Formula & Space group & Functional & Remark & Alloy formation enthalpy from the C2/c parent compounds ScTaO$_4$ and ScNbO$_4$ [meV per atom] \\
\hline
monoclinic Sc$_2$TaNbO$_8$ & C2 & vdW-DF-cx & doubtful: it includes the strain energy of another functional's geometry & 0.080 \\